Calculations on AgRb2S4Ta (Fddd) with r²SCAN+rVV10 yield a bulk/shear modulus ratio of 2.11, a speed of sound (longitudinal) of 2.80 km s⁻¹, a speed of sound (transverse waves) of 1.51 km s⁻¹, a mean sound velocity v_m of 1.69 km s⁻¹, a characteristic Debye temperature Θ of 164 K and a κ_L,min of 0.34 W/mK.
With r²SCAN+U, we obtain for F4Fe3O2 (C2/m) a bulk/shear modulus ratio of 2.59, a speed of sound (longitudinal) of 6.90 km s⁻¹, a speed of sound (transverse waves) of 3.49 km s⁻¹, a mean sound velocity v_m of 3.91 km s⁻¹, a characteristic Debye temperature Θ of 517 K and a κ_L,min of 1.5 W/mK.